TM run on Y3NiCd2 in P-3m1 finished: density of states within about 0.2 eV of the Fermi energy = 0.692 states/eV per atom
DFT (LDA) run on TaNb2W4Ru in R-3m, No. 166 finished: density of states within about 0.2 eV of the Fermi energy = 0.628 states/eV per atom
r2SCAN+rVV10 run on FePt3 in I4/mmm, +1.5% biaxial strain in the (001) plane, other dimensions held finished: density of states within about 0.2 eV of the Fermi energy = 0.826 states/eV per atom, Fermi-surface average of v_F = 3.251 10⁵ m/s, spin polarisation near the Fermi level = -20.32 %, maximum atom-resolved spin moment = 3.509 Bohr magnetons, orbital moment of the most magnetic element = 0.091 Bohr magnetons, E_strained − E_unstrained = 10.68 meV/atom [lab value: unstrained FePt3 (Pm-3m): ordered moment 3.3 μB (for Fe)]
DFT (LDA) run on HfTaWN3 in P3m1, No. 156 finished: density of states within about 0.2 eV of the Fermi energy = 0.396 states/eV per atom
TM run on HfFe5B2 in Immm, No. 71 finished: density of states within about 0.2 eV of the Fermi energy = 0.539 states/eV per atom, spin polarisation near the Fermi level = -17.15 %, maximum atom-resolved spin moment = 2.080 Bohr magnetons
DFT-r2SCAN run on EuAg2Si2 in I4/mmm, -0.8% biaxial strain in the (110) plane finished: density of states within about 0.2 eV of the Fermi energy = 0.969 states/eV per atom, spin polarisation near the Fermi level = 73.11 %, maximum atom-resolved spin moment = 6.406 Bohr magnetons
r2SCAN-L run on Co3B2 in P4/mbm, No. 127, at 6 GPa finished: density of states within about 0.2 eV of the Fermi energy = 0.740 states/eV per atom, spin polarisation near the Fermi level = -24.68 %, maximum atom-resolved spin moment = 0.488 Bohr magnetons
r2SCAN+SOC run on WFeIr2 in P4/mmm, No. 123 finished: density of states within about 0.2 eV of the Fermi energy = 0.511 states/eV per atom
DFT-r2SCAN run on HfZr2C2 in P3m1, No. 156 finished: density of states within about 0.2 eV of the Fermi energy = 0.229 states/eV per atom
DFT-HSE06 run on SrCaIrPtSn4 in Amm2, No. 38, +1% biaxial strain in the (001) plane, other dimensions held finished: density of states within about 0.2 eV of the Fermi energy = 0.311 states/eV per atom, E_strained − E_unstrained = 3.115 meV/atom, mean in-plane normal stress in the tension-positive convention = 2.018 GPa
WC run on Pt2ZnSi2 in C2/m, No. 12 finished: density of states within about 0.2 eV of the Fermi energy = 0.284 states/eV per atom
DFT-HSE06 run on MoPt3 in Pm-3m, No. 221, +0.75% biaxial strain in the (001) plane finished: density of states within about 0.2 eV of the Fermi energy = 0.546 states/eV per atom, spin polarisation near the Fermi level = 72.96 %, maximum atom-resolved spin moment = 1.913 Bohr magnetons, E_strained − E_unstrained = 1.635 meV/atom, mean in-plane normal stress in the tension-positive convention = 2.257 GPa